{"formula": "Rb3Np(PO4)2", "sg": "No. 12", "xc": "r²SCAN", "electron density of states mass [m_e]": 6.4, "effective density of conduction states at 300 K [per cm³]": 4e+20, "distance to the next conduction band of its spin [eV]": 0.19, "distance to the conduction bottom of the other spin [eV]": 0.36, "hole mass [m_e]": 11, "hole density of states mass [m_e]": 11}
{"formula": "La8CoPd2", "sg": "No. 12", "xc": "r²SCAN", "resistivity times mean free path along worst axis [×10⁻¹⁶ Ω m²]": 39.1, "spin polarisation of current [%]": 16}
{"formula": "MgFe2P2", "sg": "No. 139", "xc": "r²SCAN", "colour CIELAB (L*)": 72, "colour CIELAB (a*)": 0.00, "colour CIELAB (b*)": 7, "colour CIELAB (C*)": 7}
{"formula": "Y2CrAuC", "sg": "P4/mmm", "xc": "r²SCAN", "electrons per atom (filled shells, Y 4d)": 2.0, "band centre from the Fermi level (filled shells, Y 4d) [eV]": -2.40, "electrons per atom (filled shells, Cr 3d)": 4.9, "band centre from the Fermi level (filled shells, Cr 3d) [eV]": -2.12, "electrons per atom (filled shells, Au 5d)": 9.6, "band centre from the Fermi level (filled shells, Au 5d) [eV]": -4.64}
{"formula": "La2Pt8B", "sg": "No. 38", "xc": "r²SCAN", "formation energy [eV per atom]": -0.91}
{"formula": "Nb3VSe8", "sg": "No. 166", "xc": "r2SCAN+rVV10", "electrons per atom (filled shells, Nb 4d)": 4.0, "electrons per atom (filled shells, V 3d)": 3.8, "band centre from the Fermi level (filled shells, V 3d) [eV]": -1.88, "electrons per atom (filled shells, Se 4p)": 4.3, "band centre from the Fermi level (filled shells, Se 4p) [eV]": -3.25}
{"formula": "Fr3Li2F5", "sg": "No. 42", "xc": "r²SCAN", "hole mass (along a) [m_e]": 0.73, "hole mass (along c) [m_e]": 3.2}
{"formula": "ScMg2Ag2", "sg": "No. 65", "xc": "r²SCAN", "plasma frequency [eV]": 5.42, "rms Fermi velocity [×10⁵ m/s]": 7.05, "resistivity times mean free path [×10⁻¹⁶ Ω m²]": 12.4, "lowest plasma frequency [eV]": 5.16, "highest plasma frequency [eV]": 5.63, "resistivity times mean free path along best axis [×10⁻¹⁶ Ω m²]": 11.7}